AgS (C2/c), (010) slab, 4.2-Å-thick slab by PW91 → density of states within about 0.2 eV of the Fermi level 1.024 states/eV per atom
shandite-type Co3In2S2, neutral N interstitial (N_i), supercell size: 28 atoms by DFT-PBEsol → density of states within about 0.4 eV of the Fermi level 0.555 states/eV per atom
ZrSi2O6 (C222) by DFT-PBEsol → volume 17.1 Å³ per atom
ZnV2O6 (C2), neutral O vacancy (site 2 of 3), 36-atom cell, from the pure elements by vdW-DF2 (remark: doubtful: it includes the strain energy of another functional's geometry) → formation energy 4.15 eV
NaCl-type barium monosulfide, (001) slab, 16.1-Å-thick slab by DFT (r2SCAN) → surface energy 0.37 J/m²
IrRhAl2 (P4/mmm), (110) slab, 4.2-Å-thick slab by DFT (LDA) → density of states within about 0.2 eV of the Fermi level 0.652 states/eV per atom
RbAlGeO4 (P63) by HSE06@PBE → calculated band gap 5.52 eV
Na3WN3 (Cc), Cd substituting for Na (site 4 of 6), 1 in 12 by DFT-PBE → substitution energy 1.77 eV
B2 IrAl (Pm-3m), Ga substituting for Al, 1 in 16 by MACE-MPA-0 (machine-learned potential) → substitution energy 1.12 eV
W5S4Se2Te4 (Cm), substitutional Sb impurity at the W site (Sb_W) (next to 3 S, 2 Se and 1 Te), 10% Sb doping by r²SCAN+D3(BJ) → net spin moment of the cell 0.998 μB, largest spin moment on one atom 0.358 μB
SrAlGe (P-6m2) by DFT (LDA) → density of states within about 0.4 eV of the Fermi level 0.414 states/eV per atom
Al2PSb (R3m), neutral P vacancy, 28-atom cell by vdW-DF-cx → calculated gap between filled and empty levels 0.000 eV
wurtzite SiGe (P63mc), (10-10) surface, 16.9 Å film, hydrogen-capped by SCAN (remark: doubtful: it includes the strain energy of another functional's geometry) → surface energy relative to the bulk and H2 molecules 0.225 J/m²
MnW (Pm-3m) by SevenNet-0 (machine-learned potential) → energy of mixing from W and Mn in the Im-3m structure -105.3 meV/atom
lithium metaniobate (LiNbO3) (C2/c), (001) slab, 14.7-Å-thick slab by DFT-PBEsol → ionization energy 6.26 eV
GeSi2 (C2/m) by DFT-PBEsol → lattice constant a 12.92 Å, lattice constant b 3.908 Å, lattice constant c 5.510 Å